optB88-vdW run on tetradymite-type Hf₂PTe₂ in R-3m finished: minimum optical phonon frequency ω_min at the Γ point (imaginary modes negative) = 57.77 cm⁻¹
PET-OMat-S (machine-learned potential) run on tetragonal potassium manganese telluride KMnTe₂ in I-4m2 (remark: without LO-TO splitting) finished: highest-frequency Γ mode without LO–TO splitting = 206 cm⁻¹
r2SCAN+D3(BJ)-ATM run on rhombohedral SrScInSnO₆ in R3 (remark: doubtful) finished: m_h* (harmonic average over directions) = 2.533 mₑ
MACE-MPA-0 (machine-learned potential) run on monoclinic rubidium thallium indium oxide Rb₂TlInO₄ in P2/m finished: minimum optical phonon frequency ω_min at the Γ point (imaginary modes negative) = 65.97 cm⁻¹
DFT-PBEsol run on tetragonal rubidium potassium magnesium arsenide RbKMg₂As₂ in P4mm finished: minimum optical phonon frequency ω_min at the Γ point (imaginary modes negative) = 78.61 cm⁻¹
SOGGA11 run on Ti6Nb2VZn3 in Cmmm, +1.2% biaxial strain in the (001) plane finished: mean atomic volume = 17.1 Å³/atom
DFT-r2SCAN run on tetragonal Mg-Hf-Zr compound MgHf₂Zr in P4mm finished: resistivity ρ at 300 K = 50.2 μΩ-cm
MS-PBEl run on rhombohedral lutetium bismuth telluride Lu₂BiTe in R-3m finished: formation energy per atom = -0.95 eV/atom
DFT-PBEsol run on monoclinic Fe-Co-Ni-Pd compound Fe₆Co₂NiPd₃ in C2/m finished: magnetization M = 1.74 Bohr magnetons per atom
HSEsol run on monoclinic Cu₂ZnGeSe₃Te in Cm, lattice fixed to that of Cu₂CdGeSe₃Te (remark: doubtful) finished: calculated smallest direct gap = 0.565 eV
DFT-r2SCAN run on tetragonal ytterbium nickel silicide YbNi₂Si₂ in I4/mmm, under biaxial strain of -1.5% in the (100) plane finished: minimum optical phonon frequency ω_min at the Γ point (imaginary modes negative) = 134.7 cm⁻¹
r2SCAN+D3(BJ) run on rhombohedral CdAt₂ in R-3m (remark: doubtful) finished: CBM effective mass = 0.14 mₑ
DFT-PBEsol run on tetragonal Au-Rh-In compound AuRhIn₂ in P4/mmm, lattice fixed to that of IrRhIn₂ finished: density of states within about 0.2 eV of the Fermi energy = 0.380 states/eV per atom, average v_F = 7.811 10⁵ m/s, intraband plasma frequency ω_p (isotropic average) = 6.595 eV, Drude ħω_p (ab-plane component) = 7.036 eV, Drude plasma energy ħω_p along the c axis = 5.609 eV, ρ × λ (directional average) = 9.867 10⁻¹⁶ Ω m²
DFT (LDA) run on AuBO2 in Cc (remark: doubtful: it includes the strain energy of another functional's geometry) finished: formation energy per atom = -1.52 eV/atom
DFT-PBEsol run on tetragonal lithium lanthanum gallium oxide Li₂LaGaO₄ in I-42m, lattice fixed to that of Li₂LaAlO₄ (remark: doubtful: two programs disagree under PBEsol; without LO-TO splitting) finished: highest-frequency Γ mode without LO–TO splitting = 624 cm⁻¹
TPSS run on monoclinic indium aluminum sulfide InAlS₂ in C2/m (remark: doubtful: it includes the strain energy of another functional's geometry) finished: formation energy per atom = -0.82 eV/atom
AM05 run on rhombohedral zinc rhenium oxide ZnReO₃ in R-3, lattice fixed to that of ZnMnO₃ (remark: doubtful: the gap is so narrow that the bands may be crossed or inverted) finished: calculated smallest direct gap = 0.121 eV
DFT (LDA) run on ScTiP2 in R-3m finished: density of states within about 0.2 eV of the Fermi energy = 0.532 states/eV per atom, average v_F = 4.198 10⁵ m/s
DFT-r2SCAN run on W2Co3Al in Cmmm, on the lattice of Ti2Co3Al finished: magnetization M = 0.90 Bohr magnetons per atom
GW (G0W0 from r2SCAN) run on rhombohedral rubidium hexafluoroantimonate in R-3 finished: calculated smallest direct gap = 10.89 eV
DFT-HSE06 run on rhombohedral lanthanum gold germanide LaAuGe₂ in R-3m finished: Debye characteristic temperature from elastic data = 218.3 K
r2SCAN+D3(BJ)-ATM run on NaLa2TaO6 in R3 (remark: doubtful: it includes the strain energy of another functional's geometry) finished: formation energy per atom = -3.35 eV/atom
DFT-HSE06 run on trigonal InB₃P₃As in P3m1 (remark: doubtful: the cell is unstable against strain in DFT) finished: C11 = 242.1 GPa, C12 = 65.79 GPa, C13 = 11.15 GPa, C33 = 82.14 GPa, C44 = -22.88 GPa
DFT-r2SCAN run on K2TlInO4 in P2/m finished: CBM effective mass = 0.33 mₑ
DFT-PBEsol run on L12 VRh₃, -2.4% uniaxial strain parallel to [001] (remark: without LO-TO splitting) finished: highest-frequency Γ mode without LO–TO splitting = 245 cm⁻¹
DFT-r2SCAN run on AlCdPt2In2 in P-4m2 finished: crystal density = 10.17 g/cm^3, average distance from each atom to its closest neighbor = 2.696 Å, lattice parameter a = 4.433 Å, length of lattice vector c = 6.308 Å, average nearest-neighbor distance at the 4-coordinate Al site = 2.644 Å
DFT-r2SCAN run on InCoCu2Sn8 in I4/mmm finished: crystal density = 7.389 g/cm^3, average distance from each atom to its closest neighbor = 2.755 Å, lattice parameter a = 6.652 Å, length of lattice vector c = 12.70 Å, average nearest-neighbor distance at the 8-coordinate Co site = 2.712 Å
DFT-r2SCAN run on rhombohedral cadmium mercury zinc selenide Cd₂Hg₂ZnSe₅ in R3m, under biaxial strain of -1.2% in the (10-10) plane finished: perpendicular strain ε_⊥ along the (10-10) normal = 1.346 %
vdW-DF3-opt2 run on tetragonal strontium calcium ruthenium germanide SrCaRu₂Ge₂ in P4mm finished: mean atomic volume = 21.5 Å³/atom
HSE12s+SOC run on trigonal Co₂SiGe₂ in P-3m1 finished: mean atomic volume = 12.4 Å³/atom
DFT-PBEsol run on tetragonal lanthanum palladium zinc silicide LaPdZn₂Si in I4mm finished: minimum optical phonon frequency ω_min at the Γ point (imaginary modes negative) = 87.32 cm⁻¹, basal-plane resistivity due to electron-phonon scattering at 300 K = 16.71 μΩ-cm, phonon resistivity ρ_ph parallel to c at T = 300 K = 19.71 μΩ-cm, λ_ep = 0.384, electron MFP at 300 K = 7.565 nm
r2SCAN+SOC run on orthorhombic Al₃VO₄Cl₄ in Fmm2 finished: max. atomic spin moment m_s = 1.849 μ_B, magnitude of the largest atomic orbital magnetic moment = 0.020 μ_B